Simulation summary

| Crystal | Case | Method | Remark | Result |
|---|---|---|---|---|
| CHCHCHCHC* + O* → CCHCHCHC* + OH* step on the (0001) surface of Ru | - | harmonic transition-state theory on optB88-vdW//rev-vdW-DF2 | the same calculation in rev-vdW-DF2 missed its lab check on barriers | log10 of the forward rate constant in s⁻¹ (200 °C, per site at unit coverages) -0.9; log10 of the forward rate constant in s⁻¹ (300 °C, per site at unit coverages) 1.7; log10 of the forward rate constant in s⁻¹ (400 °C, per site at unit coverages) 3.4; log10 of the backward rate constant in s⁻¹ (300 °C, per site at unit coverages) 3.8 |
| elementary step MoOCl₄* → MoOCl₃* + Cl* on B-covered Mo(110) with 23.2 preadsorbed B atoms per nm² | 1.12 nm² cell | harmonic transition-state theory on optB88-vdW//rev-vdW-DF2 | the same calculation in rev-vdW-DF2 missed its lab check on clean surfaces' barriers; an adsorbed state may be short-lived | log10 of the forward rate constant in s⁻¹ (200 °C) 10.0; log10 of the forward rate constant in s⁻¹ (300 °C) 10.4; log10 of the forward rate constant in s⁻¹ (400 °C) 10.7 |
| decomposition of surface-bound CH₂CH(CH₂)O to surface-bound CH₂CH(CH)O and hydrogen adatom on Ir(211) | - | harmonic transition-state theory on optB88-vdW//rev-vdW-DF2 | the same calculation in rev-vdW-DF2 missed its lab check on barriers | log10 of the forward rate constant in s⁻¹ (200 °C) 3.8; log10 of the forward rate constant in s⁻¹ (300 °C) 5.4; log10 of the forward rate constant in s⁻¹ (400 °C) 6.5; log10 of the backward rate constant in s⁻¹ (300 °C, per site at unit coverages) 2.7 |
| acac* → CH₃C(O)CHC(CH₂)O* + H* on the Rh(111) surface | acac: acetylacetonate | harmonic transition-state theory on r2SCAN+rVV10//rev-vdW-DF2 | the same calculation in rev-vdW-DF2 missed its lab check on barriers; the slab's lower magnetic state isn't used | log10 of the forward rate constant in s⁻¹ (200 °C) 11.2; log10 of the forward rate constant in s⁻¹ (300 °C) 11.6; log10 of the forward rate constant in s⁻¹ (400 °C) 11.9; log10 of the backward rate constant in s⁻¹ (300 °C, per site at unit coverages) 6.8 |
| splitting of chemisorbed SiFI₃ into adsorbed SiFI₂ and an iodine adatom on Si-terminated C54-type TiSi₂(111) | - | harmonic transition-state theory on RPBE//rev-vdW-DF2 | the reactant is unbound in this method, so this means little | log10 of the forward rate constant in s⁻¹ (200 °C) 10.8; log10 of the forward rate constant in s⁻¹ (300 °C) 11.1; log10 of the forward rate constant in s⁻¹ (400 °C) 11.3 |